| crystal | space group | case | method | remark | result |
|---|---|---|---|---|---|
| monoclinic AuGaS2 | Cc | - | DFT-PBEsol | - | CBM effective mass 0.25 m_0 |
| tetragonal Hf4CuSi | P4/mcc | V_Hf^0, supercell size: 24 atoms | DFT-HSE06 | - | DOS within ~0.4 eV of EF 0.725 states/eV per atom |
| tetragonal LiAgMoO4 | I-4 | (100) face, 12.6 Å thin film | HSEsol | - | ionization potential (IP) 8.1 eV |
| Co2AlSi2 | P-3m1 | In substituting for Al, 1 in 9 | optB88-vdW | doubtful: it includes the strain energy of another functional's geometry | energy of substitution 2.3 eV |
| RuNi2Cu2Al5 | - | (110)-cut slab, slab thickness of about 8 Å, indexed in the ordered cell, Al atoms nearest the surface replaced with In | DFT-PBEsol | - | mean nearest-neighbor separation 2.496 Å; thickness d from the bottommost to the topmost atom 7.589 Å; dNN between a substituted site and the rest of the film 2.594 Å |
| Fe5GaAl2 | I4/mmm | neutral Al vacancy, 32-atom cell | DFT-PBEsol | - | DOS within ~0.4 eV of EF 1.037 states/eV per atom; spin polarization near EF -31.03 %; total spin magnetic moment of the cell 27.75 Bohr magnetons; largest local spin magnetic moment μ_spin 2.383 Bohr magnetons |
| CdHgZn3Te5 | R3m | (11-20) surface, 6.6 Å film | DFT-r2SCAN | - | calculated min. direct gap 1.746 eV |
| orthorhombic W4Ge3Si5 | Amm2 | Bi_Si (next to 3 Ge, 2 Si and 5 W), site fraction 1/15 | DFT (LDA) | - | DOS within ~0.4 eV of EF 0.200 states/eV per atom |